At the HSE06 (relaxed in HSE06) + transition-state theory with r2SCAN prefactors level, an interstitial N2 molecule in amorphous InGaZnO4 (cooled at 3 K/ps) (mean over sites beside voids) (remark: a learned potential made the glass; not checked against measurements; a lower hop is often missed; one hop doesn't show how mobile it is) shows a log₁₀(k/s⁻¹) of the lowest-barrier N<sub>2</sub> migration hop at 100 °C, q = 0 of -10.2, a log₁₀(k/s⁻¹) of the lowest-barrier N<sub>2</sub> migration hop at 250 °C, q = 0 of -3.6 and a log₁₀(k/s⁻¹) of the lowest-barrier N<sub>2</sub> migration hop at 400 °C, q = 0 of 0.1.